Simulation summary

Compound; Space group; Case; Method; Remark; Result
RuAg6Pd2; Immm; -; GGA-PBEsol; doubtful; "density of states within about 0.2 eV of the Fermi level 0.803 states/eV per atom; largest spin moment on one atom 1.465 μB"
Pd6In; R-3; -; HISS; -; density of states within about 0.2 eV of the Fermi level 0.525 states/eV per atom
Nb3MnFe2; P4/mmm; -; rSCAN; -; "density of states within about 0.2 eV of the Fermi level 0.638 states/eV per atom; spin polarisation near the Fermi level 37.42 %; largest spin moment on one atom 1.817 μB"
NbAl8; I4/mmm; -; HISS+SOC; -; density of states within about 0.2 eV of the Fermi level 0.419 states/eV per atom
TiPdNiAl; P-6m2; under biaxial strain of -2% in the (10-10) plane; r²SCAN; doubtful: the differences between the cells may be largely numerical noise or rounding; density of states within about 0.2 eV of the Fermi level 0.671 states/eV per atom
SbOI3; C2/m; -; r2SCAN+D3(BJ); -; density of states within about 0.2 eV of the Fermi level 0.426 states/eV per atom
YMn2Sn2; I4/mmm; -; v2-sregTM; not the ground state; "density of states within about 0.2 eV of the Fermi level 0.789 states/eV per atom; spin polarisation near the Fermi level -54.96 %; largest spin moment on one atom 3.650 μB"
VMo2; P21/m; -; WC; -; density of states within about 0.2 eV of the Fermi level 0.626 states/eV per atom
In3GaAs3P; P4/mmm; under biaxial strain of -2.4% in the (001) plane; PBEsol+D3(BJ); -; density of states within about 0.2 eV of the Fermi level 0.525 states/eV per atom
LaRhNiSnSb; P4/nmm; (100)-plane biaxial strain: -3%, cell clamped out of plane; GGA-PBEsol; -; "density of states within about 0.2 eV of the Fermi level 0.558 states/eV per atom; energy relative to the unstrained cell 34.58 meV/atom; mean in-plane stress, positive in tension -9.846 GPa"
LaIrGa5; P4/mmm; -; GGA-PBEsol; -; density of states within about 0.2 eV of the Fermi level 0.309 states/eV per atom
Hf3Rh; Cmcm; on the lattice of Ti3Rh; r2SCAN+SOC; -; density of states within about 0.2 eV of the Fermi level 0.686 states/eV per atom
Ni6Cu2Zn; Fmmm; -; GGA-PBEsol; -; "density of states within about 0.2 eV of the Fermi level 1.319 states/eV per atom; spin polarisation near the Fermi level -56.08 %; shear modulus (Hill average) 83.24 GPa; Young's modulus (Hill average) 219.4 GPa; largest spin moment on one atom 0.357 μB; Poisson's ratio (Hill average) 0.318"
InAl3N2As2; R3m; -; GAM; -; density of states within about 0.2 eV of the Fermi level 0.099 states/eV per atom
RhSn2; I4/mcm; -2% biaxial strain in the (110) plane; MGGAC; -; density of states within about 0.2 eV of the Fermi level 0.346 states/eV per atom
NbPt3; Pmmn; -; r²SCAN; -; density of states within about 0.2 eV of the Fermi level 0.558 states/eV per atom